Calculated properties

compound, space group, system, theory, remark, work function φ [eV]
B20 MnSi, P213, "(001) surface, 9.0 Å film", DFT (LDA), -, 4.37
Li2MgPb, No. 194, "(0001) face, 13.0 Å thin film", HSEsol, "doubtful: the k-mesh, or the interpolation on it, may be too coarse", 3.07
BiNbC2, No. 160, "two-dimensional (2D) nanosheet, 3 layers thick", PBE+D3(BJ), doubtful, 5.67
SiTe2 (silicon ditelluride), -, "substitutional indium impurity at the silicon site in a sheet, x_In = 25%", optB86b-vdW, doubtful, 5.13
OsSbS, No. 14, "(001) face, 8.7 Å thin film", DFT-PBEsol, -, 4.62
TaTi2Se6, No. 12, "two-dimensional (2D) nanosheet, 1L", rev-vdW-DF2, -, 5.18
HfAl, No. 187, "(11-20) face, 7.7 Å thin film", DFT-PBEsol, -, 3.24
Ta3CN2, No. 38, "(010) face, 4.6 Å thin film", DFT-PBE, -, 4.30